MgRuCoSi (F-43m), neutral Si-on-Mg antisite, 32-atom cell | DFT (LDA) | density of states within about 0.4 eV of the Fermi energy 0.480 states/eV per atom
cubic platinum bismuth selenide (Pt3Bi2Se2) (I2_13, #199), selenium-site tellurium, 1 in 8 | TM | density of states within about 0.4 eV of the Fermi energy 0.272 states/eV per atom
orthorhombic Sr-Pt-Zn-Ga compound Sr2PtZn3Ga4 (C222, #21), zinc-site aluminum (5-fold site), 1 in 9 | DFT-PBEsol | density of states within about 0.4 eV of the Fermi energy 0.426 states/eV per atom
monoclinic strontium platinum arsenide (SrPt2As2) (P2_1/c, #14) | DFT-PBEsol | density of states within about 0.4 eV of the Fermi energy 0.452 states/eV per atom
monoclinic ordered TaAs1.5P0.5 (C2/m, #12), arsenic-site lead (8-fold site), 1 in 18 | DFT-PBEsol | density of states within about 0.4 eV of the Fermi energy 0.222 states/eV per atom
rhombohedral lanthanum lead carbide (La3PbC) (R-3m, #166) | HISS | density of states within about 0.4 eV of the Fermi energy 0.411 states/eV per atom
hexagonal V3S4 (trivanadium tetrasulfide) (P6_3/m, #176) | DFT (LDA) | density of states within about 0.4 eV of the Fermi energy 0.598 states/eV per atom
Sr2Ag4In3Al (P-4m2), neutral Ag interstitial, 30-atom cell | DFT-PBEsol | density of states within about 0.4 eV of the Fermi energy 0.467 states/eV per atom
orthorhombic Fe-Pd-Ni compound Fe3PdNi4 (Pmma, #51) | r2SCAN+rVV10 | density of states within about 0.4 eV of the Fermi energy 0.647 states/eV per atom | DOS spin polarization near EF -57.32 % | largest atomic spin magnetic moment 3.146 μB
tetragonal Sr-Au-Zn-Sn compound SrAu2ZnSn (I-4m2, #119), neutral tin-on-gold antisite, 25-atom cell | DFT-PBEsol | density of states within about 0.4 eV of the Fermi energy 0.425 states/eV per atom
Chevrel-phase Mo6SnSe8, tin-site gallium, 1 in 4 | DFT-r2SCAN | density of states within about 0.4 eV of the Fermi energy 0.452 states/eV per atom
trigonal strontium silicide (Sr3Si5) (P31m, #157), neutral missing silicon atom (3-fold site), 48-atom cell | DFT-PBEsol | density of states within about 0.4 eV of the Fermi energy 0.383 states/eV per atom
SrIr2B2 (Fddd), C substituting for B, 1 in 12 | DFT-PBEsol | density of states within about 0.4 eV of the Fermi energy 0.211 states/eV per atom
Ir2CuO6 (P42/mnm), S substituting for O (site 1 of 2), 1 in 24 | DFT-r2SCAN | density of states within about 0.4 eV of the Fermi energy 0.646 states/eV per atom
hexagonal Ca-Mg-La compound CaMg6La (P-6m2, #187), neutral magnesium-on-lanthanum antisite, 48-atom cell | r2SCAN-L | density of states within about 0.4 eV of the Fermi energy 0.703 states/eV per atom
orthorhombic barium gallium germanide (Ba3Ga2Ge2) (Immm, #71) | HISS | density of states within about 0.4 eV of the Fermi energy 0.270 states/eV per atom
Ca3Mg8La (R3m), neutral Mg-on-La antisite, 48-atom cell | optB88-vdW | density of states within about 0.4 eV of the Fermi energy 0.689 states/eV per atom
rhombohedral titanium nitride (Ti3N) (R-3c, #167), titanium-site tin, 1 in 24 | DFT-PBEsol | density of states within about 0.4 eV of the Fermi energy 0.782 states/eV per atom
tetragonal scandium chromium iridium boride (Sc2CrIr5B2) (P4/mbm, #127), boron-site oxygen, 1 in 8 | DFT-r2SCAN | density of states within about 0.4 eV of the Fermi energy 0.411 states/eV per atom | DOS spin polarization near EF 38.84 % | cell spin magnetic moment 9.538 μB | largest atomic spin magnetic moment 2.605 μB
trigonal tin cadmium mercury sulfide (Sn4Cd3HgS8) (P-3m1, #164) | DFT-r2SCAN | density of states within about 0.4 eV of the Fermi energy 0.210 states/eV per atom
MnRhSb (F-43m), Si substituting for Sb, 1 in 8 | rVV10 | density of states within about 0.4 eV of the Fermi energy 0.669 states/eV per atom | DOS spin polarization near EF 13.57 % | cell spin magnetic moment 25.25 μB | largest atomic spin magnetic moment 3.685 μB
monoclinic Ca-Ni-Al compound CaNi5Al7 (C2, #5), aluminum-site gallium (next to 6 Al and 4 Ni), 1 in 14 | optPBE-vdW | density of states within about 0.4 eV of the Fermi energy 0.479 states/eV per atom
tetragonal Zr-Mn-Pt compound ZrMnPt2 (P4/mmm, #123), neutral platinum-on-zirconium antisite, 32-atom cell | DFT-PBEsol | density of states within about 0.4 eV of the Fermi energy 0.602 states/eV per atom | DOS spin polarization near EF -52.27 % | cell spin magnetic moment 25.93 μB | largest atomic spin magnetic moment 3.325 μB
tetragonal rubidium palladium fluoride (Rb2PdF5) (P4/mmm, #123), fluorine-site bromine (6-fold site), 1 in 20 | DFT-r2SCAN | density of states within about 0.4 eV of the Fermi energy 0.057 states/eV per atom